Simulation summary

compound	symmetry	method	result
Ni3Al7	Im-3m	r2SCAN	average Ni Bader charge -3.45 e; average Al Bader charge 1.48 e
Rh<sub>4</sub>BeSi<sub>2</sub>	P4/mmm, #123	r2SCAN	average Rh Bader charge -0.91 e; average Be Bader charge 1.59 e; average Si Bader charge 1.04 e
Ag<sub>2</sub>Zn<sub>3</sub>Al	C2/m, #12	r2SCAN	average Ag Bader charge -0.34 e; average Zn Bader charge -0.01 e; average Al Bader charge 0.70 e
Y<sub>3</sub>InC	Pm-3m, #221	r2SCAN	average Y Bader charge 1.60 e; average In Bader charge -2.40 e; average C Bader charge -2.40 e
Ba<sub>3</sub>UZrS<sub>6</sub>	R-3c, #167	r2SCAN+rVV10	average Ba Bader charge 1.47 e; average U Bader charge 1.78 e; average Zr Bader charge 1.92 e; average S Bader charge -1.35 e
BaV<sub>13</sub>O<sub>18</sub>	P-1, #2	r2SCAN+U	average Ba Bader charge 1.65 e; average V Bader charge 1.76 e; average O Bader charge -1.36 e
Ti2FeNiIr2In2	P-4m2	r2SCAN	average Ti Bader charge 1.46 e; average Fe Bader charge -0.10 e; average Ni Bader charge -0.37 e; average Ir Bader charge -1.67 e; average In Bader charge 0.44 e
BaSrSb	F-43m, #216	r2SCAN+rVV10	average Ba Bader charge 1.09 e; average Sr Bader charge 1.28 e; average Sb Bader charge -2.37 e